First-principles data

compound, symmetry, system, theory, remark, E_vac − EF [eV]
intermetallic TiTa₂Nb₆, "C2/m, no. 12", "(0 0 1) surface plane, 20.1-Å-thick slab", DFT-HSE06, -, 3.86
cesium fluoride (CsF₂), -, "film, in (001) orientation,, thickness ≈ 11 Å, Cl substituted for the outermost F", DFT-PBEsol, -, 6.27
intermetallic MgRh₂Zn₂, -, "film, in (100) orientation,, roughly 14 angstroms thick, using the ordered phase's crystallographic axes, outermost zinc atoms replaced by indium", HSE12s, -, 4.01
cementite-type Cr₃C, -, "(0 1 0) surface plane, 16.5-Å-thick slab", DFT-PBEsol, -, 4.21
intermetallic MgSc₂Ir, "Fm-3m, no. 225", "(1 1 0) surface plane, 7.0-Å-thick slab", v2-sregTM, -, 4.05
manganese boride (Mn₃B₄), "Immm, no. 71", "(1 0 0) surface plane, 7.3-Å-thick slab", DFT-HSE06, doubtful, 4.28
zirconium boride (Zr₂B), "R3m, no. 160", "(11-20) surface plane, 4.8-Å-thick slab", DFT-PBEsol, "doubtful: the cells may differ in a second way, such as a distortion that only some of them made, so their differences needn't come from the stated change", 3.29
vanadium ruthenium germanide (V₂Ru₃Ge₂), "R3m, no. 160", "(11-20) surface plane, 8.3-Å-thick slab", DFT-r2SCAN, -, 4.53
intermetallic Nb₂MoGa₂, "P4/mbm, no. 127", "(1 0 1) surface plane, 10.9-Å-thick slab", BEEF-vdW, -, 4.19
barium palladium germanide (Ba₂PdGe), -, "film, in (11-20) orientation,, ≈9-Å-thick layer, indices in the ordered crystal's lattice basis", DFT-r2SCAN, -, 2.62
U₂SbAsSe₂, "P2₁/m, no. 11", "(0 1 0) surface plane, 6.0-Å-thick slab", DFT (LDA), -, 4.01
Sc3ZnAl3Si2, P-62m, "(10-10) surface, 11.6 Å film", DFT-PBEsol, -, 3.43
indium gold germanide (InAu₇Ge₂), "I4/mmm, no. 139", "(1 0 0) surface plane, 6.5-Å-thick slab", DFT-PBEsol, doubtful: the cell's symmetry or starting geometry may have kept it from a lower structure, 4.77
quaternary Heusler SnCoRhMn, "F-43m, no. 216", "(1 1 0) surface plane, 4.3-Å-thick slab", DFT-r2SCAN, -, 4.45
intermetallic Zr₂ZnAl, "Amm2, no. 38", "(0 1 0) surface plane, 6.7-Å-thick slab", BEEF-vdW, -, 3.59
gold oxide (Au₃O₄), "P2₁/c, no. 14", "(0 1 0) surface plane, 13.6-Å-thick slab", HSEsol, -, 7.00
intermetallic CaNi₂Ga₂, -, "film, in (100) orientation,, thickness ≈ 8 Å, Li substituted for the outermost Ca", DFT-r2SCAN, -, 4.26
hafnium nickel germanide (HfNiGe), "Pnma, no. 62", "(0 1 0) surface plane, 5.7-Å-thick slab", r2SCAN+rVV10, -, 4.51
intermetallic Hf₆ZnSn₂, -, "film, in (10-10) orientation,, roughly 13 angstroms thick, using the ordered phase's crystallographic axes, outermost tin atoms replaced by antimony", DFT-PBEsol, -, 3.96
intermetallic Ag₂Zn₃Ga₂, "C2/m, no. 12", "(0 0 1) surface plane, 13.0-Å-thick slab", AM05, -, 4.33
Ta2Mo3S5Se5, Cm, "sheet, 2 layers", r2SCAN+D3(BJ), doubtful, 5.69
intermetallic Ta₃Au₂, "I4/mmm, no. 139", "(0 0 1) surface plane, 7.6-Å-thick slab", WC, -, 4.65
Mg4Au2In, R-3m, "(10-11) surface, 4.0 Å film", DFT-HSE06, doubtful, 3.22
CoPdAs6, C2/m, "(100) surface, 8.4 Å film", DFT-PBEsol, -, 4.67
intermetallic HfCoAl, "P-62m, no. 189", "(10-10) surface plane, 5.9-Å-thick slab", DFT-r2SCAN, -, 3.62
erbium manganese silicide (ErMn₂Si₂), "I4/mmm, no. 139", "(1 0 0) surface plane, 3.8-Å-thick slab", DFT-r2SCAN, -, 4.07
intermetallic YNi₂Zn₄, -, "film, in (100) orientation,, ≈10-Å-thick layer, indices in the ordered crystal's lattice basis", DFT-HSE06, -, 3.96
niobium tungsten boride (NbWB), "Cmcm, no. 63", "(0 0 1) surface plane, 4.7-Å-thick slab", DFT-PBEsol, -, 4.05
intermetallic Ti₂TaFe, "P4/mmm, no. 123", "(1 1 0) surface plane, 10.5-Å-thick slab", DFT-PBEsol, -, 4.40
intermetallic Rh₃Cu₇, "C2/m, no. 12", "(1 1 0) surface plane, 14.1-Å-thick slab", BEEF-vdW, -, 4.90
Pd2Sn3, P63/mmc, "(0001) surface, 6.5 Å film", mBEEF, doubtful, 4.03
intermetallic Y₆AuAg₅, "P2/m, no. 10", "(0 0 1) surface plane, 22.8-Å-thick slab", DFT-r2SCAN, -, 3.41